compound  space group  method  enthalpy of formation [eV per atom]
CsRbI2  P4/mmm  r²SCAN+rVV10  -1.75